First-principles data

Bi4P4TeS3 in Pm, #6 by hybrid DFT (HSE06) (remark: doubtful: it includes the strain energy of another functional's geometry) -> energy relative to the composition-weighted average of BiPTe and BiPS in their Pnma forms 22.68 meV per atom
Bi2P2TeS in Pmn21, #31 by DFT (PBEsol) -> energy relative to the composition-weighted average of BiPTe and BiPS in their Pnma forms 17.28 meV per atom